DFT results

crystal	system	functional	remark	activation barrier (from the adsorbed state) [eV]	transition-state energy (relative to the separated reactants) [eV]	reverse barrier (from an intermediate) [eV]
α-cristobalite SiO2(101) with 4.9 single silanols per nm²	etch step (*NH)2(*O)SiF + H2O(g) → (*NH)(*O)SiF(OH) + *NH2 (H2O breaking the Si-N back bond; NH in place of two of the site's O neighbours), 1.63 nm² cell	ωB97M-V//r2SCAN+rVV10	r2SCAN+rVV10 missed its lab check on barriers	1.50	0.90	1.01